First-principles data

CrAg5 (space group Cmmm)
functional: r2SCAN+rVV10
formation enthalpy: 0.12 eV atom⁻¹

WZnAl2 (space group I-4m2)
functional: SevenNet-0 (machine-learned potential)
formation enthalpy: -0.09 eV atom⁻¹

VAg (space group Pmma)
functional: optPBE-vdW
formation enthalpy: 0.41 eV atom⁻¹

Y2ZnSi2 (space group Immm)
functional: PET-MAD-S 1.6 (machine-learned potential)
formation enthalpy: -0.73 eV atom⁻¹

NaVNiAs2 (space group I-4m2)
functional: N12
formation enthalpy: -0.40 eV atom⁻¹

Au2SiSe3 (space group Cmc21)
functional: vdW-DF3-opt2
remark: doubtful: it relaxed to a cell whose proportions differ from the given one's by over 8%
formation enthalpy: -0.13 eV atom⁻¹

AuAs (space group I4/mmm)
functional: LAK
remark: doubtful: it includes the strain energy of another functional's geometry
formation enthalpy: 0.14 eV atom⁻¹

Bi3AlTe6 (space group R3m)
functional: r2SCAN+D4
remark: doubtful: it includes the strain energy of another functional's geometry
formation enthalpy: -0.29 eV atom⁻¹

Cd4S3Te (space group Pmn21)
functional: r2SCAN+D4
formation enthalpy: -0.76 eV atom⁻¹

YScAlN3 (space group C2/m)
functional: r²SCAN
formation enthalpy: -1.67 eV atom⁻¹

Ti10CdIn (space group C2/m)
functional: PET-OMat-S (machine-learned potential)
formation enthalpy: -0.04 eV atom⁻¹

Ag2MgHgF6 (space group R-3)
functional: rev-vdW-DF2
formation enthalpy: -1.87 eV atom⁻¹

Sr2Cu3AgTe4 (space group C222)
functional: HSE
formation enthalpy: -0.81 eV atom⁻¹

ilmenite-type ZnMnO3
functional: r²SCAN
formation enthalpy: -1.89 eV atom⁻¹

Ga3BN2P2 (space group P3m1)
functional: MACE-MPA-0 (machine-learned potential)
formation enthalpy: -0.21 eV atom⁻¹

SrLaNb2O6 (space group I-42m)
functional: HSE
remark: doubtful: it includes the strain energy of another functional's geometry
formation enthalpy: -2.83 eV atom⁻¹

Tl3OI (space group Pm-3m)
functional: GGA-PBEsol
formation enthalpy: -0.44 eV atom⁻¹

CaTiO3 (space group R-3)
functional: MACE-MPA-0 (machine-learned potential)
formation enthalpy: -3.28 eV atom⁻¹
lab value: CaTiO3 (Pnma): formation enthalpy = -1660.6 kJ/mol (298 K)

Ba4SbTe2Cl (space group I4/mmm)
functional: GGA-PBEsol
formation enthalpy: -1.72 eV atom⁻¹

Cu3RhAl4 (space group Cmmm)
functional: r²SCAN
formation enthalpy: -0.48 eV atom⁻¹

Cu4Ge2SeSTe4 (space group Cm)
functional: HSE
formation enthalpy: -0.21 eV atom⁻¹

Mn3Co4Ge2 (space group P-3m1)
functional: LDA
remark: doubtful: it includes the strain energy of another functional's geometry
formation enthalpy: -0.11 eV atom⁻¹

LiCuInAlTe4 (space group I-4)
functional: r2SCAN+SOC
formation enthalpy: -0.59 eV atom⁻¹

Hf2Zr2GeSi (space group C2)
functional: r2SCAN+D3(BJ)-ATM
formation enthalpy: -0.81 eV atom⁻¹